When a (0001)-oriented La6NiGa2 surface in P-62m (La3Ga2 termination above La3Ni) is calculated with DFT (r2SCAN), the E_vac − EF is 2.65 eV. We ran DFT (r2SCAN) on the (001) surface of Sr3GaAlSn2 in Imm2 (ending in Sr over Sn) and found that its E_vac − EF is 2.11 eV.